Formula & Symmetry & Case & Method & Remark & Hole mass (harmonic mean over directions) [m_e] \\
\hline
calcium cyanamide & R$\bar{3}$m, No. 166 & - & DFT (r2SCAN) & - & 0.870 \\
indium fluoride & R$\bar{3}$c, No. 167 & - & DFT-PBEsol & doubtful & 3.099 \\
CaC2 & I4/mmm & at 15 GPa & DFT-PBEsol & doubtful: the gap is so narrow that the bands may be inverted & 2.037 \\
cesium auride & Pm$\bar{3}$m, No. 221 & - & WC & - & 0.111 \\